DFT results

hydroxylated monoclinic ZrO2(-111), with 4.5 bridging OH per nm², inhibitor layer of 3-hexyne (bound by hexyne + H* → C6H11*), 1.33 nm² cell, 0.8 molecules per nm²; r2SCAN+rVV10 (remark: sensitive to the site; this layer may not form); mean C–Zr bond distance between adsorbate and surface 2.80 Å; mean C–O bond distance between adsorbate and surface 1.32 Å; mean qB of the largest adsorbed fragment of each molecule 0.60 e; change in cell dipole moment relative to the uninhibited surface, positive with the positive end outward 0.11 e Å
α-cristobalite SiO₂(101) surface with a single-silanol density of 4.9 nm⁻², reaction O-SiH3* + H2O2 → O-SiH2(OH)* + H2O (oxidant's insertion; following O-H* + SiH3(NiPr2) → O-SiH3* + HNiPr2; the grafted Si is bonded to one O of the surface), 1.63 nm² simulation cell; transition-state theory on HSE06-D3(BJ)//r2SCAN+rVV10 (remark: not checked against measurements); decadic logarithm of the kinetic constant in 1/s for an intermediate crossing the barrier at 300 °C -1.4; decadic logarithm of the kinetic constant in 1/s for an intermediate crossing the barrier at 400 °C 0.4
amorphous In-Zn-O with In:Zn = 2:1, O atom (bonded to 2 In and 2 Zn; 3.42 Å from the defect) at an O vacancy (charge +2; the missing O was bonded to 1 In and 3 Zn; nearest metals Zn at 2.0 Å, Zn at 2.0 Å, Zn at 2.3 Å, In at 2.7 Å and In at 3.3 Å); DFT-r2SCAN (remark: such values missed their lab check; a learned potential made the glass; the sign means little, as η is near 1); ¹⁷O C_Q 1.63 MHz; EFG asymmetry parameter η 0.91
tBuCOOH adsorbed on bare Mo(110), undissociated, 0.89 molecules/nm²; rev-vdW-DF2; closest bonding distance of adsorbate C to surface Mo 2.18 Å